Simulation summary

SnIn₂Au₄Sb [#139], (100)-oriented surface, thickness t = 5.6 Å by DFT (r2SCAN) → mean distance to the nearest neighbour 2.792 Å, distance between the film's outermost nuclei 2.980 Å, shortest distance between two atoms 2.746 Å
Pt4Au5 [I4/mmm], (110) surface, 6.0 Å film by DFT (r2SCAN) → mean distance to the nearest neighbour 2.808 Å, distance between the film's outermost nuclei 4.374 Å, shortest distance between two atoms 2.767 Å
BiGaPt₂Hf₂, (110)-cut slab, ~9 Å thick, outermost Bi replaced by P by DFT (PBEsol) → mean distance to the nearest neighbour 2.588 Å, height between the outermost atoms 6.590 Å, distance from a replaced site to the nearest atom of the rest of the film 2.597 Å
CuGeP₂ [#122], (110)-oriented surface, thickness t = 3.7 Å by DFT (r2SCAN) → mean distance to the nearest neighbour 2.208 Å, distance between the film's outermost nuclei 2.278 Å, shortest distance between two atoms 2.186 Å
RuRe₃ [#44], (100)-oriented surface, thickness t = 8.2 Å by DFT (r2SCAN) → mean distance to the nearest neighbour 2.567 Å, distance between the film's outermost nuclei 6.730 Å, shortest distance between two atoms 2.532 Å
SnLa₂Se₅ [#55], (100)-oriented surface, thickness t = 4.0 Å by DFT (r2SCAN) → mean distance to the nearest neighbour 2.856 Å, distance between the film's outermost nuclei 3.361 Å, shortest distance between two atoms 2.751 Å
NiSr₂O₃Cl [#129], (100)-oriented surface, thickness t = 7.6 Å by DFT (r2SCAN) → mean distance to the nearest neighbour 2.205 Å, distance between the film's outermost nuclei 6.374 Å, shortest distance between two atoms 1.785 Å
MnAu3 [P63/mmc], (0001) surface, 11.7 Å film by DFT (PBEsol) (remark: not the ground state) → mean distance to the nearest neighbour 2.802 Å, distance between the film's outermost nuclei 9.434 Å, shortest distance between two atoms 2.784 Å
ullmannite-type BiIrTe, (001)-oriented surface, thickness t = 6.5 Å by DFT (r2SCAN) → mean distance to the nearest neighbour 2.620 Å, distance between the film's outermost nuclei 4.912 Å, shortest distance between two atoms 2.570 Å
ordered TaW₀.₅Mo₀.₅ [#123], (110)-oriented surface, thickness t = 4.5 Å by DFT (r2SCAN) → mean distance to the nearest neighbour 2.663 Å, distance between the film's outermost nuclei 2.140 Å, shortest distance between two atoms 2.658 Å
AgY₃Mg₂ [#123], (110)-oriented surface, thickness t = 7.8 Å by DFT (r2SCAN) → mean distance to the nearest neighbour 3.144 Å, distance between the film's outermost nuclei 5.302 Å, shortest distance between two atoms 3.007 Å
Pd₃AsSe [#12], (100)-oriented surface, thickness t = 15.3 Å by DFT (r2SCAN) → mean distance to the nearest neighbour 2.471 Å, distance between the film's outermost nuclei 13.63 Å, shortest distance between two atoms 2.406 Å